Simulation summary

Crystal; Symmetry; System; Functional; Remark; Calculated bandgap energy [eV]; observed
ordered Sn₀.₁₂₅Ge₀.₁₂₅Si₀.₇₅; Pm; +2.25% shear strain between [100] and [001]; r2SCAN+SOC; doubtful: the gap is so narrow that the bands may be crossed or inverted; 0.1; -
Y4Se3SCl4; Fmm2; -; rVV10; -; 2.3; -
MgPSe₂Br; C2/m; -; mTASK; -; 1.3; -
Ru₂PbO₆; P-31m; -; HSEsol; -; 0.0; -
VMoTi₂N₄; P3m1; on the lattice of Cr2MoVN4; LAK; -; 0.0; -
Pb₅Sn₃O₁₂; P1; +1% biaxial strain in the (001) plane, other dimensions held; GGA-PBEsol; -; 0.8; -
CdCuAgSiTe₄; I-4; +2% biaxial strain in the (110) plane, other dimensions held; CAM-B3LYP+SOC; -; 3.1; -
rock-salt CaO; Fm-3m; +1.5% shear strain between [110] and [001]; DD-RSH-CAM; -; 7.0; unstrained CaO (rocksalt, Fm-3m): band gap = 6.9 eV
alarsite (aluminum arsenate); -; +0.75% biaxial strain in the (0001) plane; DD-RSH-CAM; -; 9.4; -
BiZrLaO₆; P312; -; DD-r2SCANH+SOC; -; 4.5; -
Sn₃HfO₈; P-4m2; -1% uniaxial strain along [001]; rMS-RPBEl; -; 2.4; -
PrHI2; P63/mmc; -; r2SCAN+D3(BJ); doubtful; 0.0; -
Mg₂Cd₄Se₅Te; Cm; -; r²SCAN; -; 1.5; -
CaYGaSi; Amm2; -; HSE; -; 0.0; -
AlMo₅; Cmmm; -; HSE; -; 0.0; -
coloradoite (mercury telluride); -; -2.4% biaxial strain in the (001) plane; r²SCAN; -; 0.0; unstrained HgTe (zincblende, F-43m): band gap = 0.0 eV (298 K, zero-gap, direct)
Cd3Zn2S4Se; R3m; -1.5% uniaxial strain along [11-20]; AM05; -; 0.7; -
Mg₂BaN₂; P-3m1; at 6 GPa; r²SCAN; -; 1.3; -
WMo₃S₄Se₄; P1; -; HSE06+D3(BJ); -; 1.2; -
InLuSe₂; R3m; +0.5% biaxial strain in the (0001) plane; HSE; -; 1.1; -
Cu2HgBr2ClI; P1; -; GGA-PBEsol; -; 0.3; -
K₄H₃F; I4/mmm; at 6 GPa; WC; -; 3.5; -
CdAsO2Cl; P21/m; on the lattice of CdSbO2Cl; r²SCAN; -; 2.7; -
Zn₂Cd₆Se₅Te₃; P3m1; -; r2SCAN0; -; 1.8; -